Computed values

## low-cristobalite SiO2(101) with 4.9 single silanol groups per square nanometre, reaction Hf-O-H* + SiMe3(NMe2) → Hf-O-SiMe3* + HNMe2 (next cycle's ligand exchange; following O-H* + HfCl4 → O-HfCl3* + HCl and then O-HfCl3* + H2O → O-HfCl2(OH)* + HCl and then O-HfCl2(OH)* + H2O → O-HfCl(OH)2* + HCl and then O-HfCl(OH)2* + H2O → O-Hf(OH)3* + HCl; the grafted Hf is bonded to one O and one OH of the surface), cell cross-section 1.63 nm² parallel to the surface
HSE06-D3(BJ)//r²SCAN+rVV10 results
remark: not checked against measurements
pre-reaction adsorption energy, negative when bound: -0.88 eV
energy of reaction between isolated reactants and isolated products: -1.11 eV
energy of reaction from isolated reactants to adsorbed products, before any product desorbs: -1.37 eV
E_des of the gaseous product: 0.26 eV

## Si(001)-(2×1):H, reaction SiH3(g) + H* → SiH4(g) (abstraction by a radical) at a surface Si atom, cell cross-section 2.36 nm² parallel to the surface
rev-vdW-DF2//r²SCAN+rVV10 results
remark: not checked against measurements
pre-reaction adsorption energy, negative when bound: -0.22 eV
energy of reaction between isolated reactants and isolated products: -0.53 eV
energy of reaction from isolated reactants to adsorbed products, before any product desorbs: -0.76 eV
E_des of the gaseous product: 0.23 eV